Computed values

r2SCAN+rVV10 run on trigonal Se (P3221), -3.6% biaxial strain in the (0001) plane, other dimensions held (remark: without LO-TO splitting) finished: highest zone-center phonon frequency = 219 cm-1; vs expt.: unstrained Se (trigonal, P3121): highest zone-centre phonon 237 cm⁻¹ (A1 Raman)
PBEsol run on ordered ZnS0.5Te0.5 (R3m), -1.6% isotropic strain within the (0001) plane finished: lowest optical phonon at the zone centre (negative if imaginary) = 50.91 cm⁻¹
optB88-vdW run on Na5In3O4 (I4/mmm) finished: density of states within about 0.4 eV of the Fermi level = 0.346 states/eV per atom
PBEsol run on SnGa8GeO16 (P-1), under biaxial strain of -3% in the (010) plane, other dimensions fixed finished: computed smallest direct gap = 2.724 eV
r2SCAN run on Sn2Fe3Mn3 (P-6m2), under biaxial strain of +3% in the (0001) plane, other dimensions fixed (remark: doubtful: the cell may not be fully relaxed) finished: net magnetic moment = 2.29 μB/atom
SevenNet-l3i5 (machine-learned potential) run on Ga2InBiO6 (P-3m1) finished: formation energy = -1.56 eV/atom
PBEsol run on Ga2PSb (P-4m2), P-4m2 order with 17% unlike pairs finished: formation energy = -0.20 eV/atom
PBEsol run on Ge2Au2Te5 (P-3m1), P-3m1 ordering, 0% unlike pairs finished: density = 8.707 g/cm³, mean distance to the nearest neighbour = 2.838 Å, lattice constant a = 4.101 Å, lattice constant c = 30.82 Å
PBE run on MoB2 (P63/mmc), +1.5% biaxial strain in the (11-20) plane finished: density of states within about 0.2 eV of the Fermi level = 0.209 states/eV per atom, energy relative to the unstrained cell = 8.771 meV/atom, mean in-plane stress, positive in tension = 9.895 GPa
PBEsol run on Bi2Se3 (dibismuth triselenide) (Pnma) finished: mean electron effective mass = 0.27 m_e; vs expt.: Bi2Se3 (R-3m): electron mass 0.155 m_e
PBE+D3(BJ) run on ReMoS4 (Pmma), [010] axis strained by +3%, remaining dimensions unchanged finished: mean distance to the nearest neighbour = 2.388 Å, shortest distance from S to its first shell of neighbours = 2.367 Å, longest distance from S to its first shell of neighbours = 2.433 Å
PBEsol run on Ba2MnMoO6 (Fm-3m), +4.5% biaxial strain in the (001) plane, other dimensions held finished: net magnetic moment = 0.47 μB/atom
PBEsol run on TaAs (tantalum monoarsenide) (I41md), +0.8% isotropic strain within the (001) plane finished: strain normal to the (001) plane = -0.862 %
PBE run on Ni4PtCoFe4 (Pm), +3% isotropic strain within the (001) plane finished: density of states within about 0.2 eV of the Fermi level = 0.910 states/eV per atom, spin polarisation near the Fermi level = -61.08 %, largest spin moment on one atom = 2.867 μB, mean in-plane stress, positive in tension = 9.615 GPa
Stillinger-Weber (force field) run on ordered Cd0.5Zn0.5Te (P3m1) finished: volume = 31.0 Å³/atom
rev-vdW-DF2 run on AlB7N8 (Fmm2) (remark: doubtful) finished: hole mass (harmonic mean over directions) = 1.270 m_e